Calculated properties

PbTi₃ (space group Cmcm, orthorhombic)
functional: MACE-MPA-0 (machine-learned potential)
max. Γ phonon freq. (computed cell): 182.5 cm-1

VAlO₄ (space group Cmcm, orthorhombic)
functional: r²SCAN0
computed electronic band gap: 5.73 eV

MgKAsCl₆ (space group P312, trigonal)
functional: r²SCAN
mean atomic volume: 28.1 Å³/atom

AgMgSb (space group F4̄3m, cubic)
functional: DFT-LDA
DOS within ~0.4 eV of E_F: 0.153 states/eV per atom

AlIn3AsBi3 (space group Pmm2)
functional: r²SCAN
mean atomic volume: 34.0 Å³/atom

ZnCdSi₂As₄ (space group I4̄, tetragonal)
functional: HSE
computed min. direct gap: 1.661 eV

ZnPb₃Se₄ (space group I4̄2m, tetragonal)
functional: MS-B86bl
ΔH_f: -0.34 eV per atom

BiZn₄CsAs₂ (space group P4/mmm, tetragonal), -1% uniaxial strain along [001]
functional: r²SCAN
average transverse strain: 0.188 %

AlInN₂ (space group Pmn2₁, orthorhombic)
functional: DFT-LDA
mean atomic volume: 12.5 Å³/atom

Mg₄SSe₃ (space group Pm3̄m, cubic), -0.5% uniaxial strain along [001]
functional: DFT-LDA
elastic strain energy: 0.213 meV atom⁻¹
longitudinal stress in uniaxial tension (+) or compression (−): -0.648 GPa

ZrSi3C4 (space group P-4m2)
functional: GGA-PBEsol
min. optical phonon freq. at Γ (imag. as negative): 125.1 cm-1

InB₃N₄ (space group P4̄3m, cubic), +2% biaxial strain in the (111) plane, other dimensions held
functional: r²SCAN
elastic strain energy: 11.93 meV atom⁻¹
half-trace of the in-plane stress tensor (compression negative): 11.85 GPa